Computed values

## Ag2Mn2Fe(PO4)3 [C2, #5]
r2SCAN+U results
elastic constant (C44): 39.9 GPa
elastic constant (C55): 53.8 GPa
elastic constant (C66): 31.4 GPa
elastic constant (C15): 14.8 GPa
elastic constant (C25): 7.9 GPa
elastic constant (C35): -1.7 GPa

## Na2AuBi [Cmcm, #63]
r2SCAN+rVV10 results
elastic constant (C44): 25.1 GPa
elastic constant (C55): 11.9 GPa
elastic constant (C66): 6.2 GPa

## Na6ZnSn2 [C2/m, #12]
DFT (r2SCAN) results
elastic constant (C46): -4.4 GPa

## CuMg14NiO16 [Pmmm, #47]
r2SCAN+U results
elastic constant (C44): 143 GPa
elastic constant (C55): 142 GPa
elastic constant (C66): 149 GPa